Calculated properties

r2SCAN+rVV10 gives RbTlS4 (P1) a dNN(S–S) of 2.05 angstrom, a shortest Tl–S distance of 2.89 angstrom and a shortest Rb–S distance of 3.30 angstrom.
r2SCAN gives Ba2CaWO6 (R-3) a shortest W–O distance of 1.93 angstrom, a shortest Ca–O distance of 2.29 angstrom and a shortest Ba–O distance of 2.80 angstrom.
r2SCAN gives LaAgIn2 (Cmcm) a shortest Ag–In distance of 2.93 angstrom, a dNN(In–In) of 2.93 angstrom and a shortest La–Ag distance of 3.29 angstrom.
r2SCAN+rVV10 gives HgNF (P2_1/c, No. 14) a dNN(N–N) of 1.09 angstrom and a shortest Hg–F distance of 2.14 angstrom.
r2SCAN predicts that Sr2PdIn6 (P-3m1) has a shortest Pd–In distance of 2.79 angstrom and a shortest Sr–In distance of 3.43 angstrom.
r2SCAN predicts that Sr3CaAl8 (P3m1, No. 156) has a dNN(Al–Al) of 2.87 angstrom, a shortest Ca–Al distance of 3.36 angstrom and a shortest Sr–Al distance of 3.37 angstrom.
r2SCAN predicts that NaAlCr2O8 (C2/m, No. 12) has a shortest Cr–O distance of 1.59 angstrom, a shortest Al–O distance of 1.88 angstrom and a shortest Na–O distance of 2.43 angstrom.
r2SCAN gives PdCu2Au6 (C2/m, No. 12) a shortest Cu–Au distance of 2.66 angstrom, a dNN(Cu–Cu) of 2.66 angstrom and a shortest Pd–Au distance of 2.85 angstrom.
r2SCAN predicts that La7Rh2Te2 (Cm, No. 8) has a shortest La–Rh distance of 2.84 angstrom and a shortest La–Te distance of 3.31 angstrom.
r2SCAN gives MgRhP (Pnma, No. 62) a shortest Rh–P distance of 2.39 angstrom and a shortest Mg–P distance of 2.72 angstrom.
r2SCAN predicts that La3RuSn (Pm, No. 6) has a shortest La–Ru distance of 2.37 angstrom, a dNN(Ru–Ru) of 2.58 angstrom and a shortest La–Sn distance of 3.22 angstrom.
r2SCAN gives Fr3Sr2F7 (I4/mmm, No. 139) a shortest Sr–F distance of 2.39 angstrom and a shortest Fr–F distance of 2.96 angstrom.
r2SCAN+rVV10 gives CsLuP2S6 (P-1, No. 2) a shortest P–S distance of 2.02 angstrom, a shortest Lu–S distance of 2.63 angstrom and a shortest Cs–S distance of 3.47 angstrom.
r2SCAN gives Y6Mg23Si (Fm-3m, No. 225) a shortest Y–Si distance of 2.85 angstrom and a dNN(Mg–Mg) of 2.92 angstrom.
r2SCAN+rVV10 gives Sr2Rh3Bi4 (Fmmm) a shortest Rh–Bi distance of 2.70 angstrom and a shortest Sr–Rh distance of 3.49 angstrom.
r2SCAN+rVV10 gives SrIn2P2 (P6_3/mmc, No. 194) a shortest In–P distance of 2.63 angstrom and a shortest Sr–P distance of 3.06 angstrom.
r2SCAN+rVV10 gives Ni5AsSe2 (I4/mmm) a shortest Ni–Se distance of 2.32 angstrom, a shortest Ni–As distance of 2.48 angstrom and a dNN(Ni–Ni) of 2.48 angstrom.
r2SCAN gives Na2Ca2IrO6 (C2/m) a shortest Ir–O distance of 1.94 angstrom, a shortest Ca–O distance of 2.30 angstrom and a shortest Na–O distance of 2.35 angstrom.
r2SCAN predicts that V4CoIr3 (I4/mmm, No. 139) has a shortest V–Co distance of 2.60 angstrom and a shortest V–Ir distance of 2.60 angstrom.
r2SCAN+rVV10 predicts that Y8SbTe4Se3 (R-3m, No. 166) has a shortest Y–Se distance of 2.86 angstrom, a shortest Y–Sb distance of 2.96 angstrom and a shortest Y–Te distance of 3.06 angstrom.
r2SCAN gives TiNiB3 (Cmcm, No. 63) a dNN(B–B) of 1.74 angstrom, a shortest Ni–B distance of 2.06 angstrom and a shortest Ti–B distance of 2.34 angstrom.
r2SCAN gives NbIr6Zn5 (Cmmm) a shortest Ir–Zn distance of 2.59 angstrom and a shortest Nb–Ir distance of 2.65 angstrom.
r2SCAN predicts that LaY2Pd4Ga2 (C2/m) has a shortest Pd–Ga distance of 2.59 angstrom, a shortest Y–Pd distance of 2.84 angstrom and a shortest La–Pd distance of 3.05 angstrom.
r2SCAN+rVV10 gives Na3In3GeI8 (R-3m) a shortest Ge–I distance of 3.05 angstrom, a shortest Na–I distance of 3.18 angstrom and a shortest In–I distance of 3.44 angstrom.
r2SCAN+rVV10 predicts that CsK2SbI6 (R3, No. 146) has a shortest Sb–I distance of 3.02 angstrom, a shortest K–I distance of 3.43 angstrom and a shortest Cs–I distance of 3.69 angstrom.
r2SCAN gives Mg2Ni2PtZn5 (P4/mbm, No. 127) a shortest Ni–Zn distance of 2.38 angstrom, a shortest Mg–Ni distance of 2.53 angstrom and a shortest Pt–Zn distance of 2.67 angstrom.
r2SCAN gives RuPS (P2_1, No. 4) a shortest P–S distance of 2.22 angstrom and a shortest Ru–P distance of 2.27 angstrom.
r2SCAN predicts that CaRh2Bi2 (P2_1/m, No. 11) has a shortest Rh–Bi distance of 2.65 angstrom and a shortest Ca–Rh distance of 3.02 angstrom.
r2SCAN gives LiPuBi (P6_3/mmc, No. 194) a shortest Li–Bi distance of 2.86 angstrom and a shortest Li–Pu distance of 3.37 angstrom.
r2SCAN+rVV10 predicts that Cu2HgI4 (P-42m, No. 111) has a shortest Cu–I distance of 2.60 angstrom and a shortest Hg–I distance of 2.82 angstrom.
r2SCAN+U gives KCr2SnO8 (P1, No. 1) a shortest Cr–O distance of 1.59 angstrom, a shortest Sn–O distance of 1.99 angstrom and a shortest K–O distance of 2.92 angstrom.
r2SCAN+U predicts that HfV2O6 (Cm, No. 8) has a shortest V–O distance of 1.76 angstrom and a shortest Hf–O distance of 2.07 angstrom.